{"compound": "[Ge(OH)4](aq) + C9H7NO(aq) = [Ge(C9H6NO)(OH)3](aq) + H2O", "system": "ligand, in any protonation state: 8-hydroxyquinolinate", "method": "PBE0-D3(BJ)/SMD//B3LYP-D4 with no outer waters", "remark": "not checked against measurements, and ωB97M-V/SMD's mean absolute error on binding constants is 9.3 log units", "log K at 25 °C": 1.3}
{"compound": "amorphous indium gallium zinc oxide with an atomic ratio of In:Ga:Zn = 3:2:1", "system": "O atom (bonded to 3 In; 3.49 Å from the defect) at interstitial H (charge -1; as a hydroxyl; nearest metals Ga at 2.4 Å, Ga at 2.5 Å, In at 2.6 Å, In at 2.9 Å and Ga at 3.3 Å)", "method": "DFT (r2SCAN)", "remark": "such values missed their lab check; a learned potential made the glass; metals trap two of the electrons, and in HSE06 such forms are almost never as stable as charge +1", "oxygen-17 quadrupolar coupling C_Q [MHz]": 5.95, "ηQ": 0.18}
{"compound": "individual In atom on the (211) surface of Mo", "method": "r²SCAN+rVV10", "remark": "this method missed its lab check on metal adatoms; the slab's magnetism may be an artefact", "adsorption energy referenced to the isolated gas-phase atom (negative if bound) [eV]": -3.963}
{"compound": "amorphous ternary oxide containing gallium and zinc in a mole ratio of 1 to 2", "system": "Zn atom (with a share of the trapped electrons; neighbours O at 2.00, 2.01 and 2.03 Å; nearest metal Zn at 2.53 Å; 4.54 Å from the defect) at interstitial H (charge -1; as a hydroxyl; nearest metals Zn at 2.4 Å, Ga at 2.6 Å, Zn at 2.6 Å, Ga at 2.6 Å and Zn at 3.0 Å)", "method": "DFT (r2SCAN)", "remark": "a learned potential made the glass; metals trap two of the electrons, and in HSE06 such forms are almost never as stable as charge +1", "excess s-electron population in the atomic sphere over that of the same atom in the absence of the defect": 0.07}
{"compound": "Si", "system": "Bi–N complex (Bi_Si–N_i), net spin 0 μB at charge +2 and 1 μB at charge +1", "method": "HISS + one-dimensional multiphonon theory with HSE06 coupling", "remark": "such values missed their lab check badly, and real capture can be far faster", "direct non-radiative multiphonon capture cross-section for holes at 300 K, defect initially in charge state +1 [cm²]": 1e-16}
{"compound": "GaP", "system": "Ag replacing Ga, net spin 1 μB at charge -1 and 0 μB at charge -2", "method": "r²SCAN + one-dimensional multiphonon theory with HSE06 coupling", "remark": "from an extrapolated curve; other routes probably dominate; such values missed their lab check badly, and real capture can be far faster", "direct non-radiative multiphonon capture cross-section for holes at 300 K, defect initially in charge state -2 [cm²]": 2.7e-21}
{"compound": "(101)-oriented alpha-cristobalite SiO2 with 4.9 Q3 Si-OH surface sites per nm²", "system": "band of the rock of CH3 bonded to Si (the highest in wavenumber of 3 such; 3 modes per cell) at the reacting site before the step O-SiMe3* + HfCl4 → O-HfCl3* + SiMe3Cl (earlier: SiMe3(NMe2) binds at O-H and loses NMe2 as HNMe2), 1.6 nm² cell", "method": "rev-vdW-DF2", "remark": "such values missed their lab check in r2SCAN+rVV10", "mean harmonic wavenumber weighted by IR intensity [cm⁻¹]": 839}
{"compound": "amorphous ternary oxide containing gallium and zinc in a mole ratio of 5 to 1", "system": "Ga atom (with a share of the trapped electrons; neighbours O at 1.90, 1.90 and 2.05 Å; nearest metal Ga at 2.55 Å; 1.69 Å from the defect) at an O vacancy (charge 0; the missing O was bonded to 3 Ga; nearest metals Ga at 1.5 Å, Ga at 1.7 Å, Ga at 2.9 Å, Ga at 3.0 Å and Zn at 3.5 Å)", "method": "DFT (r2SCAN)", "remark": "not checked against measurements; a learned potential made the glass; with the core hole its sign may differ", "Ga 1s BE shift (initial state only) vs. mean Ga BE of the defect-free film [eV]": -0.06, "initial-state gallium 1s core-electron binding energy minus that of the same atom without the defect [eV]": -0.10}
{"compound": "GaN", "system": "Fe–Li complex (Fe_Ga–Li_Ga), charge -1, spin 3, about Cs symmetry, nucleus: N with 1 Fe at 1.88 Å, 2 Ga at 1.90 Å and 1 Li at 2.00 Å, 1.88 Å from the atom with the most spin", "method": "hybrid DFT (HSE06)", "remark": "a state with opposed spins is lower; not HSE06's ground state", "¹⁴N HFC principal value Aii (lowest in magnitude) [MHz]": 3.17, "nitrogen-14 hyperfine interaction tensor eigenvalue with the middle absolute value [MHz]": 4.97, "A(¹⁴N) principal value (largest in magnitude) [MHz]": 6.08, "core-polarization contribution to the ¹⁴N isotropic hyperfine coupling constant [MHz]": -2.21}
{"compound": "product complex of the gas-phase ligand exchange Ru(acac)2(CO)2 + Al(CH3)2Cl → Ru(acac)Cl(CO)2 + Al(acac)(CH3)2", "system": "singlet; acac: acetylacetonate", "method": "ωB97M-V//ωB97X-D3(BJ)", "remark": "not checked against measurements", "ΔH_298 with respect to the isolated reactants [kJ mol⁻¹]": -116.3}
{"compound": "Rh", "space_group": "Fm-3m", "system": "solute Co on the (111) surface, unreconstructed, with the B step (close-packed, with a triangular microfacet), on the vicinal (332) surface with terraces 12.3 Å wide, one Co per 8.0 Å of step, relative to Co in place of a top-layer Rh atom in the terrace's middle", "method": "LDA on rescaled PBEsol geometries", "remark": "not checked against measurements", "relative energy of the solute on a step-edge Rh lattice site [eV]": -0.14, "E_site (solute replacing top-layer Rh at the step foot) [eV]": 0.05, "energy of the adatom site at the step, with the extra Rh atom at its bulk chemical potential [eV]": 0.36, "terrace adatom site energy E_site (bulk reference for the extra host Rh atom) [eV]": 1.18}
{"compound": "HfO2(001) (monoclinic, aminated, 3.8 bridging NH2 + 3.8 bridging OH per nm²)", "system": "intact adsorbed O3, coverage 0.95 per nm²", "method": "r²SCAN on r²SCAN+rVV10 geometries", "remark": "the surface is metastable, as it has a lower form; at best metastable, as a reacted form is lower; a bond of the surface opens", "ΔE_vac (adsorbate-covered minus adsorbate-free surface) [eV]": 0.56}
{"compound": "Ni2Al3", "space_group": "P-3m1", "system": "Y migration by the vacancy mechanism, on Al's site, paired with a vacancy of Al", "method": "DFT (r2SCAN)", "Bader charge of Y in the lowest-energy configuration [e]": 1.69, "μ(Y) in the lowest-energy state [μB]": 0, "defect-induced volume change upon relaxation, lowest-energy state [Å3]": -1.0, "shortest Y–Ni interatomic distance in the most stable configuration [Å]": 2.63, "shortest Y–Al interatomic distance in the most stable configuration [Å]": 3.11}
{"compound": "conversion of Ru(acac)2(CO)2* to co-adsorbed Ru(acac)(CO)2* and acac* on Ru(0001) covered beforehand with 4.4 C2H5 per nm²", "system": "1.59 nm² cell, acac: acetylacetonate", "method": "rev-vdW-DF2", "remark": "this method missed its lab check on clean surfaces' barriers; the layer rearranges into a higher form than its reference, and a lower one may exist; the search may have missed a lower arrangement of the layer; a lower path may have been missed; any barrier to entering the layer is left out", "Ea,app (from the gas-phase reactant) [eV]": 0.08}
{"compound": "amorphous indium gallium zinc oxide with an atomic ratio of In:Ga:Zn = 2:1:3", "system": "In atom (bonded to 6 O; to 5 O without the defect; 3.84 Å from the defect) at an O vacancy holding two H (charge +2; as one H on metal and a hydroxyl; the missing O was bonded to 2 In and 2 Zn; nearest metals In at 2.1 Å, In at 2.2 Å, Zn at 2.6 Å, Zn at 3.1 Å and Zn at 3.2 Å)", "method": "HSE06 on r²SCAN geometries", "remark": "such values missed their lab check, which had only other elements; a learned potential made the glass", "indium-115 quadrupolar coupling C_Q [MHz]": 94}
{"compound": "LiF(100)", "system": "ligand transfer F* + SOCl2 → Cl* + SOFCl, which hands Cl to a top Li atom (originally bonded to 5 F), 1.18 nm² cell", "method": "r²SCAN+rVV10", "remark": "this method missed its lab check on barriers; a lower path may exist", "activation energy Ea, referenced to the adsorbed state [eV]": 1.16, "apparent activation barrier relative to the separated reactants [eV]": 0.72, "energy barrier of the back reaction from the adsorbed products [eV]": 0.94, "largest cumulative energy rise from any state to a later one on the reaction and desorption pathway [eV]": 1.16}
{"compound": "reaction Mo(N(CH3)2)4* + H* → Mo(N(CH3)2)3* + HN(CH3)2* on Si-terminated tetragonal MoSi2(112) precovered with 4.8 H per nm²", "system": "1.65 nm² cell", "method": "optB88-vdW//rev-vdW-DF2", "remark": "the same calculation in rev-vdW-DF2 missed its lab check on clean surfaces' barriers; the barrier may be too low, as DFT didn't follow the whole path; DFT didn't follow the whole path", "activation energy relative to the separately adsorbed reactants [eV]": 1.52}
{"compound": "baddeleyite (ZrO2)", "system": "C–Cl complex (C_O–Cl_O), charge -2, spin 1/2, on the O site with 4 Zr at a mean 2.21 Å and the O site with 3 Zr at a mean 2.09 Å, about C1 symmetry, nucleus: Zr with 7 O at 2.02 to 2.31 Å, 3.27 Å from the atom with the most spin", "method": "r²SCAN on HSE06 geometries", "remark": "hardly checked against measurements for such a metal; the orbital term is left out, and may be large; the isotropic part lacks core polarization; in a test radical the isotropic part was over 25% off the all-electron value", "axial hyperfine parameter b of ⁹¹Zr (defined by A∥ = a + 2b) [MHz]": -0.61}
{"compound": "the reaction TaH3* → TaH2* + H* on N-terminated ε-TaN(10-11)", "method": "harmonic transition-state theory on r²SCAN+rVV10//rev-vdW-DF2", "remark": "the same calculation in rev-vdW-DF2 missed its lab check on barriers", "log10(kf/s⁻¹) at 200 °C": 5.8, "log10(kf/s⁻¹) at 300 °C": 7.0, "log10(kf/s⁻¹) at 400 °C": 7.9, "log10 of the reverse rate coefficient in s⁻¹ per surface site at 300 °C, for unit coverages of the reacting species": 5.6}
{"compound": "α-quartz GeO2", "system": "Mg replacing Ge, charge +1, spin 3/2, about C2 symmetry, nucleus: Mg with 4 O at 1.90 to 1.97 Å, part of the defect, 1.97 Å from the atom with the most spin", "method": "PBEsol on HSE06 geometries", "remark": "a lower, rearranged state exists; the ground state is unsure; the isotropic part lacks core polarization", "²⁵Mg isotropic hyperfine coupling constant [MHz]": 3.71, "anisotropic ²⁵Mg hyperfine coupling constant b (A∥ = a + 2b) [MHz]": -0.04}
{"compound": "amorphous ternary oxide containing indium and gallium in a mole ratio of 1 to 2", "system": "O atom (bonded to 1 In and 3 Ga; to 1 In and 2 Ga without the defect; 3.81 Å from the defect) at an O vacancy (charge +2; the missing O was bonded to 3 In and 1 Ga; nearest metals Ga at 2.3 Å, In at 2.3 Å, In at 2.4 Å, In at 2.7 Å and Ga at 2.9 Å)", "method": "LAK on r²SCAN geometries", "remark": "such values missed their lab check; a learned potential made the glass; the sign means little, as η is near 1", "oxygen-17 quadrupolar coupling C_Q [MHz]": 2.99}
{"compound": "interstitial C near the interface of Al2O3 on 4H-SiC(0001)", "system": "4.4 Å into the 4H-SiC from interface 1, the Si face, (0001), of 4H-SiC against Al2O3, bonded to 1 C + 2 Si at charge +2, bonded to 1 C + 3 Si at charge -2", "method": "hybrid DFT (HSE06)", "remark": "one site in one model", "total spin moment in charge state -2 [μB]": 0.00, "length of the shortest bond formed by the C atom, with C, in the -2 charge state [Å]": 1.475, "IAO partial charge on C (charge state -2) [e]": -0.90}
{"compound": "clean Co(0001)", "system": "ordered monolayer of the thiol C18H38S (R-SH → RS* + ½ H2, R = octadecyl), 5.44 molecules per nm², 2 per cell", "method": "r²SCAN+rVV10 on rev-vdW-DF2 geometries", "remark": "not checked against measurements", "reaction energy per molecule relative to the uncoated surface and gas-phase molecules (negative = favorable) [eV]": -3.17, "Φ_bare [eV]": 5.12}
{"compound": "O3 adsorbed on β-Si3N4(0001) with 6.0 Cl and 6.0 NH per nm²", "system": "coverage 0.67 per nm², intact", "method": "ωB97M-V//r²SCAN+rVV10", "remark": "not checked against measurements; at best metastable, as a reacted form is lower in r2SCAN+rVV10", "binding energy to the surface (negative if bound) [eV]": -0.17}